Calculated properties

Sb on Si's site near the interface of nitrided SiO2 on the polar faces of 4H-SiC (3.1 Å inside 4H-SiC at interface 1 with nitrided SiO2 (Si face, (0001))) was studied in DFT-HSE06 (remark: one site in one model; this method missed its lab check), where its transition level above valence band of 4H-SiC (+1/0) equals 2.97 eV and its transition level above valence band of 4H-SiC (0/-1) equals 3.06 eV.